{"compound": "FeAl6Ge2(10-10) surface", "space_group": "P-62m, no. 189", "system": "d_slab = 17.5 Å", "method": "r2SCAN+rVV10", "surface energy per unit area [J/m^2]": 0.88}
{"compound": "Pd2NiAu", "space_group": "R-3m", "system": "(10-10) surface, 4.0 Å film", "method": "SevenNet-0 (machine-learned potential)", "surface energy per unit area [J/m^2]": 1.28}
{"compound": "In4GaAs4Sb", "space_group": "I-4m2", "system": "(100) surface, 4.3 Å film", "method": "r2SCAN+SOC", "remark": "doubtful: it includes the strain energy of another functional's geometry", "surface energy per unit area [J/m^2]": 0.44}
{"compound": "hexagonal trisodium phosphide(10-10) surface", "space_group": "P63/mmc, no. 194", "system": "d_slab = 17.1 Å", "method": "revTPSS", "remark": "doubtful: it includes the strain energy of another functional's geometry", "surface energy per unit area [J/m^2]": 0.86}
{"compound": "Fr2RbNbTe4(100) surface", "space_group": "I-42m, no. 121", "system": "d_slab = 13.8 Å", "method": "HSE06", "remark": "doubtful: the cells may differ in a second way, such as a distortion that only some of them made, so their differences needn't come from the stated change", "surface energy per unit area [J/m^2]": 0.12}
{"compound": "Mg2Pt(101) surface", "space_group": "I4/mcm, no. 140", "system": "d_slab = 6.3 Å", "method": "r2SCAN", "surface energy per unit area [J/m^2]": 1.21}
{"compound": "ScV2Ga4(101) surface", "space_group": "I4/mmm, no. 139", "system": "d_slab = 16.0 Å", "method": "LDA", "remark": "doubtful: it includes the strain energy of another functional's geometry", "surface energy per unit area [J/m^2]": 1.88}
{"compound": "PdIn2", "space_group": "Fm-3m", "system": "(111) surface, 11.0 Å film", "method": "r2SCAN", "surface energy per unit area [J/m^2]": 0.86}
{"compound": "cadmium silicon diphosphide chalcopyrite(110) surface", "system": "d_slab = 6.0 Å", "method": "r2SCAN+D4", "remark": "doubtful: it includes the strain energy of another functional's geometry", "surface energy per unit area [J/m^2]": 0.93}
{"compound": "Co2AgAl4(11-20) surface", "space_group": "R-3m, no. 166", "system": "d_slab = 4.2 Å", "method": "EAM (force field)", "surface energy per unit area [J/m^2]": 1.38}
{"compound": "Zr5Ti4Ir4", "space_group": "I4/m", "system": "(110) surface, 14.9 Å film", "method": "PBEsol", "surface energy per unit area [J/m^2]": 2.22}
{"compound": "sodium cyanamide(010) surface", "space_group": "C2/m, no. 12", "system": "d_slab = 14.8 Å", "method": "LDA", "remark": "doubtful: it includes the strain energy of another functional's geometry", "surface energy per unit area [J/m^2]": 0.45}